Simulation summary

Within PBEsol, beryllium substituting for germanium (Be_Ge) in tetragonal GeS2 (I-42d, #122) (substituted fraction x = 1/10) is found to have a net spin magnetic moment per cell of 2 μ_B and a max. atomic spin moment m_s of 0.196 μ_B.
Within LDA, gallium substituting for cadmium (Ga_Cd) in orthorhombic Cs2CdS2 (Ibam, #72) (substituted fraction x = 1/6) (remark: doubtful: the moment doesn't fit the electron count, so bands are partly filled on this k-mesh) is found to have a net spin magnetic moment per cell of 0.875 μ_B and a max. atomic spin moment m_s of 0.310 μ_B.
A neutral nitrogen-site vacancy (V_N) (site 2 of 3) in monoclinic Mg3MoN4 (C2/m, #12) (48-atom host supercell) was studied in r2SCAN, where its net spin magnetic moment per cell equals 1 μ_B.
Ru substituting for Ge in α-PbO2-type GeO2 (Pbcn) (1 in 8) was studied in LDA, where its net spin magnetic moment per cell equals 2 μ_B and its max. atomic spin moment m_s equals 1.318 μ_B.
Nitrogen substituting for oxygen (N_O) (next to 2 Hf and 1 Sn) in orthorhombic HfSnO4 (Pmn2_1, #31) (6.25% N substitution) was studied in LDA, where its net spin magnetic moment per cell equals 1 μ_B and its max. atomic spin moment m_s equals 0.617 μ_B.
Iron substituting for platinum (Fe_Pt) in cubic Li2PtH6 (Fm-3m, #225) (substituted fraction x = 1/8) was studied in r²SCAN+rVV10, where its net spin magnetic moment per cell equals 2 μ_B and its max. atomic spin moment m_s equals 1.778 μ_B.
Within r²SCAN+rVV10, arsenic substituting for selenium (As_Se) (site 5 of 6) in trigonal MgCdSe2 (P3m1, #156) (substituted fraction x = 1/24) (remark: doubtful: the moment doesn't fit the electron count, so bands are partly filled on this k-mesh) is found to have a net spin magnetic moment per cell of 0.778 μ_B and a max. atomic spin moment m_s of 0.364 μ_B.
Neutral interstitial boron (B_i) in hexagonal Fe3GaGe2 (P6/mmm, #191) (36-atom host supercell) was studied in PBEsol (remark: doubtful), where its net spin magnetic moment per cell equals 25.81 μ_B.
Re substituting for Zn in ZnTe (P6422) (1 in 12) was studied in r²SCAN+rVV10, where its net spin magnetic moment per cell equals 1 μ_B and its max. atomic spin moment m_s equals 0.792 μ_B.
Cu substituting for Mg in MgCd2HgS4 (I-42m) (1 in 4) was studied in r2SCAN (remark: doubtful), where its net spin magnetic moment per cell equals 0.407 μ_B and its max. atomic spin moment m_s equals 0.168 μ_B.
Within r²SCAN+rVV10, lutetium substituting for strontium (Lu_Sr) (site 3 of 3) in delta-SrSiO3 (substituted fraction x = 1/6) is found to have a net spin magnetic moment per cell of 0.999 μ_B and a max. atomic spin moment m_s of 0.113 μ_B.
Within r²SCAN+rVV10, nitrogen substituting for oxygen (N_O) (site 3 of 3) in monoclinic La2CrO6 (C2/c, #15) (substituted fraction x = 1/24) is found to have a net spin magnetic moment per cell of 1 μ_B and a max. atomic spin moment m_s of 0.788 μ_B.
Within LDA, cadmium substituting for gallium (Cd_Ga) in tetragonal MgGa2SiN4 (I-42m, #121) (substituted fraction x = 1/10) is found to have a net spin magnetic moment per cell of 1 μ_B and a max. atomic spin moment m_s of 0.101 μ_B.
O substituting for F (3-fold site) in Na2ThF6 (P321) (1 in 18) was studied in r²SCAN+D3(BJ)-ATM, where its net spin magnetic moment per cell equals 1 μ_B and its max. atomic spin moment m_s equals 0.902 μ_B.
Scandium substituting for polonium (Sc_Po) in trigonal PoSbBr (P3m1, #156) (substituted fraction x = 1/9) was studied in PBEsol, where its net spin magnetic moment per cell equals 1 μ_B and its max. atomic spin moment m_s equals 0.221 μ_B.
Ru substituting for Al in AlSb (F-43m) (1 in 16) was studied in r²SCAN+D3(BJ)-ATM, where its net spin magnetic moment per cell equals 1 μ_B and its max. atomic spin moment m_s equals 0.666 μ_B.
N substituting for O in Cs2PuO2Cl4 (C2/m) (25% N) was studied in r2SCAN, where its net spin magnetic moment per cell equals 3 μ_B and its max. atomic spin moment m_s equals 2.279 μ_B.
Neutral interstitial oxygen (O_i) in trigonal InMnVF6 (P312, #149) (27-atom host supercell) was studied in TASK, where its net spin magnetic moment per cell equals 19 μ_B and its max. atomic spin moment m_s equals 4.675 μ_B.
Sn substituting for Sb in Sr2Sb (I4/mmm) (1 in 10) was studied in LDA, where its net spin magnetic moment per cell equals 1 μ_B and its max. atomic spin moment m_s equals 0.033 μ_B.
A neutral iron antisite on the aluminum site (Fe_Al) (site 2 of 2) in rhombohedral LaFeAl2O6 (R3, #146) (40-atom host supercell) was studied in r2SCAN (remark: not the ground state), where its net spin magnetic moment per cell equals 25 μ_B and its max. atomic spin moment m_s equals 4.020 μ_B.
Indium substituting for lead (In_Pb) (site 2 of 2) in rhombohedral LiTlPb2O6 (R3, #146) (substituted fraction x = 1/8) was studied in r²SCAN+rVV10, where its net spin magnetic moment per cell equals 1 μ_B and its max. atomic spin moment m_s equals 0.166 μ_B.
Iron substituting for boron (Fe_B) in cubic BAs (substituted fraction x = 1/27) was studied in PBEsol, where its net spin magnetic moment per cell equals 1 μ_B and its max. atomic spin moment m_s equals 0.833 μ_B.
Cobalt substituting for germanium (Co_Ge) (site 1 of 2) in alpha-Ge3N4 (substituted fraction x = 1/12) was studied in r²SCAN+rVV10, where its net spin magnetic moment per cell equals 5 μ_B and its max. atomic spin moment m_s equals 2.918 μ_B.
A neutral strontium antisite on the lanthanum site (Sr_La) in rhombohedral SrLaPSe (R3m, #160) (28-atom host supercell) was studied in MS0 (remark: doubtful), where its net spin magnetic moment per cell equals 0.396 μ_B and its max. atomic spin moment m_s equals 0.034 μ_B.